{"compound": "W4NbTa2", "space_group": "Cm", "system": "neutral Nb on the Ta site (14-fold site), periodic cell with 28 atoms", "method": "OFR2", "electronic density of states near the Fermi level (within about 0.4 eV) [states/eV per atom]": 0.667}
{"compound": "Al2CuAg2", "space_group": "Imm2", "system": "neutral Al on the Cu site, periodic cell with 35 atoms", "method": "HSE06", "electronic density of states near the Fermi level (within about 0.4 eV) [states/eV per atom]": 0.259}